DFT results

When Ba3Sr3TiO8 [C2/m] is calculated with OFR2 (remark: doubtful: it includes the strain energy of another functional's geometry), the enthalpy of mixing ΔH_mix from the Fm-3m end members Sr6TiO8 and Ba6TiO8 is 25.19 meV atom⁻¹.